- monoclinic In3Al2GaP6 (Cm): vdW-DF-C09 reciprocal of the direction-averaged inverse hole effective mass 0.231 m_0
- wolframite-type MgWO4 (P2/c), Mn substituting for Mg, 1 in 4: HISS (remark: doubtful: differences from other cells or methods may come from unequal k-meshes, smearings or other settings) max. atomic spin moment m_s 4.391 μB
- TiNbMo2 (F-43m), neutral Nb-on-Ti antisite, 32-atom cell, from the pure elements: PET-MAD-S 1.6 (machine-learned potential) ΔE_f 0.18 eV
- monoclinic Hf2Zr2VSe10 (C2/m): rVV10 magnetic moment per atom 0.08 μB per atom
- tetragonal ZrPdAg (P4/nmm), Mo-on-Zr substitution, 1 in every 8 substituted: LDA density of states N(E) averaged over approximately E_F ± 0.4 eV 0.530 states/eV per atom
- tetragonal KNaNbOF5 (P4/nmm): PBEsol+DMFT maximum long-time d-shell magnetic moment in the paramagnetic phase 0.055 μB, largest instantaneous d-electron local moment 1.272 μB
- monoclinic Zr2Ti3RuN6 (C2/m), C-on-N substitution (site 1 of 2), dopant: C, 16.7%: SCAN density of states N(E) averaged over approximately E_F ± 0.4 eV 0.512 states/eV per atom
- Rh5Cu (P4/mmm), (110) surface, 7.6 Å film: rev-vdW-DF2 density of states N(E) averaged over approximately E_F ± 0.2 eV 1.772 states/eV per atom